Compound, Case, Theory, Remark, Result
7-layer stack of BN in Ab Bc Ca Ab Bc Ca Ab stacking, "bottom-up stacking notation, uppercase anions", rev-vdW-DF2 with spin-orbit coupling, not checked against measurements, mean electrostatic potential at layer 2's atoms minus layer 1's (from the bottom) 163.1 mV; mean electrostatic potential at layer 3's atoms minus layer 2's (from the bottom) 143.6 mV; mean electrostatic potential at layer 4's atoms minus layer 3's (from the bottom) 142.2 mV; mean electrostatic potential at layer 5's atoms minus layer 4's (from the bottom) 141.9 mV; mean electrostatic potential at layer 6's atoms minus layer 5's (from the bottom) 140.0 mV; mean electrostatic potential at layer 7's atoms minus layer 6's (from the bottom) 108.0 mV
5-layer stack of WS2 in AbA BcB AbA BcB CaC stacking, "bottom-up stacking notation, uppercase anions", rev-vdW-DF2, not checked against measurements, mean electrostatic potential at layer 2's atoms minus layer 1's (from the bottom) -51.4 mV; mean electrostatic potential at layer 3's atoms minus layer 2's (from the bottom) 60.0 mV; mean electrostatic potential at layer 4's atoms minus layer 3's (from the bottom) -60.9 mV; mean electrostatic potential at layer 5's atoms minus layer 4's (from the bottom) -68.9 mV
a 5-layer stack of MoS2 in AbA CaC BcB CaC AcA stacking, "sites lettered from the bottom, anions in capitals", r²SCAN+rVV10, not checked against measurements, mean electrostatic potential at layer 2's atoms minus layer 1's (from the bottom) 62.7 mV; electron transfer upward from layer 1 to layer 2 -1.79 ×10¹² cm⁻²; mean electrostatic potential at layer 3's atoms minus layer 2's (from the bottom) 55.9 mV; electron transfer upward from layer 2 to layer 3 -1.80 ×10¹² cm⁻²; mean electrostatic potential at layer 4's atoms minus layer 3's (from the bottom) -56.1 mV; electron transfer upward from layer 3 to layer 4 1.80 ×10¹² cm⁻²
"WSe2 (4 ML, layer sequence AbA BcB CbC AcA)", "bottom-up stacking notation, uppercase anions", rev-vdW-DF2 with spin-orbit coupling, not checked against measurements, mean electrostatic potential at layer 2's atoms minus layer 1's (from the bottom) -41.8 mV; mean electrostatic potential at layer 3's atoms minus layer 2's (from the bottom) 0.0 mV; mean electrostatic potential at layer 4's atoms minus layer 3's (from the bottom) 41.8 mV